Simulation summary

HISS predicts that interstitial H in amorphous In-Ga-Zn oxide (In:Ga:Zn = 5:1:3) (168-atom sample no. 2, Fermi level at the conduction band minimum, against ½H2) (remark: a learned potential made the glass; the activation energy is too high, to judge by measurements) has an E_f + Em (lowest formation energy, long-range migration barrier), q = +1 of 0.39 eV. r2SCAN predicts that H interstitial in an amorphous In-Ge mixed oxide (In:Ge = 5:1 by moles of metal) (155-atom supercell, sample 5, EF at the CBM, referenced to ½H2) (remark: a learned potential made the glass; the activation energy is too high, to judge by measurements on In-Ga-Zn oxides) has an E_f + Em (lowest formation energy, long-range migration barrier), q = +1 of -0.47 eV. HSE06 (relaxed in HSE06) predicts that interstitial H in amorphous In-Mg oxide (In:Mg = 5:1) (mean over samples, Fermi level at the conduction band minimum, against ½H2) (remark: a learned potential made the glass; the activation energy is too high, to judge by measurements on In-Ga-Zn oxides) has an E_f + Em (lowest formation energy, long-range migration barrier), q = +1 of -0.12 eV. DD-PBE0 gives H interstitial in an amorphous In-W mixed oxide (In:W = 14:1 by moles of metal) (156-atom supercell, sample 5, EF at the CBM, referenced to ½H2) (remark: a learned potential made the glass; the activation energy is too high, to judge by measurements on In-Ga-Zn oxides) an E_f + Em (lowest formation energy, long-range migration barrier), q = +1 of 0.11 eV. HSE06 predicts that interstitial H in amorphous In2O3 (in cells of 150 atoms) (150-atom supercell, sample 2, EF at the CBM, referenced to ½H2) (remark: a learned potential made the glass; the activation energy is too high, to judge by measurements on In-Ga-Zn oxides) has an E_f + Em (lowest formation energy, long-range migration barrier), q = +1 of -0.40 eV. HISS predicts that hydrogen interstitial (H_i) in a-In-Ga-Zn-O with In:Ga:Zn = 3:1:1 (168-atom supercell, sample 5, EF at the CBM, referenced to ½H2) (remark: a learned potential made the glass; the activation energy is too high, to judge by measurements) has an E_f + Em (lowest formation energy, long-range migration barrier), q = +1 of 0.50 eV. HSE06 (relaxed in HSE06) predicts that hydrogen interstitial (H_i) in a-In-Ga-Zn-O with In:Ga:Zn = 2:1:3 (162-atom supercell, sample 5, EF at the CBM, referenced to ½H2) (remark: a learned potential made the glass; the activation energy is too high, to judge by measurements) has an E_f + Em (lowest formation energy, long-range migration barrier), q = +1 of 0.24 eV. DD-PBE0 predicts that H interstitial in an amorphous In-Si mixed oxide (In:Si = 5:1 by moles of metal) (155-atom supercell, sample 5, EF at the CBM, referenced to ½H2) (remark: a learned potential made the glass; the activation energy is too high, to judge by measurements on In-Ga-Zn oxides) has an E_f + Em (lowest formation energy, long-range migration barrier), q = +1 of 0.48 eV. DD-PBE0 predicts that hydrogen interstitial (H_i) in a-In-Hf-Zn-O with In:Hf:Zn = 3:1:2 (145-atom supercell, sample 3, EF at the CBM, referenced to ½H2) (remark: a learned potential made the glass; the activation energy is too high, to judge by measurements on In-Ga-Zn oxides) has an E_f + Em (lowest formation energy, long-range migration barrier), q = +1 of 0.65 eV. r2SCAN predicts that H interstitial in an amorphous In-Hf mixed oxide (In:Hf = 5:1 by moles of metal) (mean across samples, EF at CBM, reservoir ½H2) (remark: a learned potential made the glass; the activation energy is too high, to judge by measurements on In-Ga-Zn oxides) has an E_f + Em (lowest formation energy, long-range migration barrier), q = +1 of 0.13 eV. r2SCAN predicts that hydrogen interstitial (H_i) in a-In-W-Zn-O with In:W:Zn = 3:1:2 (155-atom supercell, sample 2, EF at the CBM, referenced to ½H2) (remark: a learned potential made the glass; the activation energy is too high, to judge by measurements on In-Ga-Zn oxides) has an E_f + Em (lowest formation energy, long-range migration barrier), q = +1 of 0.43 eV. HSE06 predicts that hydrogen interstitial (H_i) in a-In-Ga-Zn-O with In:Ga:Zn = 3:2:1 (174-atom supercell, sample 1, EF at the CBM, referenced to ½H2) (remark: a learned potential made the glass; the activation energy is too high, to judge by measurements) has an E_f + Em (lowest formation energy, long-range migration barrier), q = +1 of 0.12 eV. r2SCAN predicts that H interstitial in an amorphous In-Ga mixed oxide (In:Ga = 2:1 by moles of metal) (180-atom supercell, sample 6, EF at the CBM, referenced to ½H2) (remark: a learned potential made the glass; the activation energy is too high, to judge by measurements) has an E_f + Em (lowest formation energy, long-range migration barrier), q = +1 of 0.01 eV. HSE06 (relaxed in HSE06) gives interstitial H in amorphous In-Zn oxide (In:Zn = 1:5) (150-atom sample no. 3, Fermi level at the conduction band minimum, against ½H2) (remark: a learned potential made the glass; the activation energy is too high, to judge by measurements) an E_f + Em (lowest formation energy, long-range migration barrier), q = +1 of 0.13 eV.